DFT results

| compound | system | method | remark | result |
|---|---|---|---|---|
| hydrogen-terminated diamond(100) (2×1), a single H on every dimer atom, after 1.0 HF per nm² have adsorbed | 1.01 nm² supercell | r2SCAN+rVV10 | a rebuilt layer, which a real surface needn't reach | mean Bader charge (added H bonded to 1 C) 0.00 e; mean H-C bond length (added H bonded to 1 C) 1.073 Å |
| GaN(10-10), with one OH on each top Ga and one H on each top N, after replacing 2.0 OH per nm² by Cl | 0.99 nm² cell | r2SCAN+rVV10 | - | mean Bader charge (added Cl bonded to 1 Ga) -0.63 e; mean Cl-Ga bond length (added Cl bonded to 1 Ga) 2.181 Å |
| S/Rh(100) with 3.5 S atoms nm⁻² adsorbed on the originally clean surface | 1.15 nm² supercell | r2SCAN+rVV10 | its electronic state is in doubt | mean Bader charge (added S bonded to 4 Rh) -0.37 e; mean S-Rh bond length (added S bonded to 4 Rh) 2.323 Å |
| Br/Mo(211) with 8.3 Br atoms nm⁻² adsorbed on the originally clean surface | 0.97 nm² supercell | r2SCAN+rVV10 | r2SCAN+rVV10's magnetism here may be an artefact | mean Bader charge (added Br bonded to 3 Mo) -0.51 e; mean Br-Mo bond length (added Br bonded to 3 Mo) 2.686 Å |
| initially clean bixbyite Y2O3(111) after adsorption of 0.5 HBr/nm² | 1.94 nm² supercell | r2SCAN+rVV10 | - | mean Bader charge (added Br bonded to 3 Y) -0.80 e; mean Br-Y bond length (added Br bonded to 3 Y) 3.083 Å |
| O adsorbed at 17.7 per nm² on H-terminated Ge(110) (one H on each top Ge) | 1.36 nm² supercell | r2SCAN+rVV10 | a rebuilt layer, which a real surface needn't reach | mean Bader charge (added O bonded to 3 Ge) -1.30 e; mean O-Ge bond length (added O bonded to 3 Ge) 1.956 Å |
| (010)-oriented α-MoO3 with 5.4 HF/nm² adsorbed on a previously adsorbate-free surface | 1.29 nm² supercell | r2SCAN+rVV10 | a rebuilt layer, which a real surface needn't reach; the slab may be too thin | mean Bader charge (added F bonded to 1 Mo) -0.63 e; mean F-Mo bond length (added F bonded to 1 Mo) 1.880 Å |
| HBr-treated TiO2 anatase (001) (bare before treatment, 5.5 HBr/nm² adsorbed) | 1.28 nm² supercell | r2SCAN+rVV10 | a rebuilt layer, which a real surface needn't reach; the starting surface has a lower form | mean Bader charge (added H bonded to 1 O) 0.62 e; mean H-O bond length (added H bonded to 1 O) 0.984 Å |
| initially bare Si0.5Ge0.5(100), with buckled dimers (p(2×2)), after adsorbing 8.2 Cl per nm² | 1.23 nm² cell | r2SCAN+rVV10 | a rebuilt layer, which a real surface needn't reach; one random arrangement of the alloy | mean Bader charge (added Cl bonded to 1 Si) -0.77 e; mean Cl-Si bond length (added Cl bonded to 1 Si) 2.063 Å |
| 4H-SiC(000-1) with one H on each top C atom, after adsorbing 6.1 HF per nm² | 0.98 nm² supercell | r2SCAN+rVV10 | a rebuilt layer, which a real surface needn't reach; on the hexagonally stacked one of this polytype's two terraces | mean Bader charge (added H bonded to 1 C) -0.01 e; mean H-C bond length (added H bonded to 1 C) 1.084 Å |
| restructured C54 TiSi2(001) with 11.5 N nm⁻² adsorbed on the initially bare surface | 1.57 nm² supercell | r2SCAN+rVV10 | a rebuilt layer, which a real surface needn't reach | mean Bader charge (added N bonded to 2 Si and 1 Ti) -2.15 e; mean N-Si bond length (added N bonded to 2 Si and 1 Ti) 1.721 Å; mean N-Ti bond length (added N bonded to 2 Si and 1 Ti) 2.024 Å |
| O/Nb(110) with 1.1 O atoms nm⁻² adsorbed on the originally clean surface | 0.92 nm² supercell | r2SCAN+rVV10 | - | mean Bader charge (added O bonded to 3 Nb) -1.24 e; mean O-Nb bond length (added O bonded to 3 Nb) 2.051 Å |
| initially bare wurtzite ZnO(10-10), after adsorbing 11.9 H per nm² | 1.34 nm² cell | r2SCAN+rVV10 | a rebuilt layer, which a real surface needn't reach | mean Bader charge (added H bonded to 2 Zn) -0.44 e; mean H-Zn bond length (added H bonded to 2 Zn) 1.708 Å |